DFT results

geikielite (MgTiO3) / HSE06 (on a learned potential's structures, which DFT didn't relax again where its forces were small, with any size correction from that potential's own relaxations, and in HSE06's lattice) (remark: here with no correction for the supercell's size) / HSE06 hybrid-functional diffusion barrier of oxygen vacancies along the easiest route 0.75 eV
wolframite-type ZnMoO4 / HSE06 (on a learned potential's structures, which DFT didn't relax again where its forces were small, with any size correction from that potential's own relaxations, and in HSE06's lattice) (remark: here with no correction for the supercell's size) / HSE06 hybrid-functional diffusion barrier of oxygen vacancies along the easiest route 1.14 eV
2H-BaMnO3 (P63/mmc, no. 194), ion: O, by: vacancy, directions: 1 / a search for hops corrected in HSE06 (with a learned potential, which alone relaxed some or all structures) / HSE06 hybrid-functional diffusion barrier of oxygen vacancies along the easiest route 1.39 eV
LiNbO3-type MnTiO3, ion: O, by: vacancy, directions: 1 / a search for hops corrected in HSE06 (with a learned potential, which alone relaxed some or all structures) / HSE06 hybrid-functional diffusion barrier of oxygen vacancies along the easiest route 0.65 eV
TiSnO4 (P-421m, no. 113), ion: O, by: vacancy, directions: 1 / HSE06 (on a learned potential's structures, which DFT didn't relax again where its forces were small, with any size correction from that potential's own relaxations, and in HSE06's lattice) (remark: here with no correction for the supercell's size) / HSE06 hybrid-functional diffusion barrier of oxygen vacancies along the easiest route 1.16 eV
Li2FeScO4 (I-4m2, no. 119), ion: O, by: vacancy, directions: 1 / a search for hops corrected in HSE06 (with a learned potential, which alone relaxed some or all structures) (remark: here with no correction for the supercell's size) / HSE06 hybrid-functional diffusion barrier of oxygen vacancies along the easiest route 1.19 eV
orthorhombic NaTaO3 (Pnma, no. 62), ion: O, by: vacancy, directions: 1 / HSE06 (on a learned potential's structures, which DFT didn't relax again where its forces were small, with any size correction from that potential's own relaxations, and in HSE06's lattice) (remark: here with no correction for the supercell's size) / HSE06 hybrid-functional diffusion barrier of oxygen vacancies along the easiest route 0.50 eV
Gd3InO6 (Ia-3, no. 206), ion: O, by: vacancy, directions: 1 / a search for hops corrected in HSE06 (with a learned potential, which alone relaxed some or all structures) (remark: here with no correction for the supercell's size) / HSE06 hybrid-functional diffusion barrier of oxygen vacancies along the easiest route 0.82 eV
double perovskite La2MgTiO6 / HSE06 (on a learned potential's structures, which DFT didn't relax again where its forces were small, with any size correction from that potential's own relaxations, and in HSE06's lattice) (remark: here with no correction for the supercell's size) / HSE06 hybrid-functional diffusion barrier of oxygen vacancies along the easiest route 0.66 eV
K3Ta4O12 (Im-3m, no. 229), ion: O, by: vacancy, directions: 1 / a search for hops corrected in HSE06 (with a learned potential, which alone relaxed some or all structures) / HSE06 hybrid-functional diffusion barrier of oxygen vacancies along the easiest route 0.70 eV
orthorhombic SrSnO3 (Pnma) / HSE06 (on a learned potential's structures, which DFT didn't relax again where its forces were small, with any size correction from that potential's own relaxations, and in HSE06's lattice) / HSE06 hybrid-functional diffusion barrier of oxygen vacancies along the easiest route 0.68 eV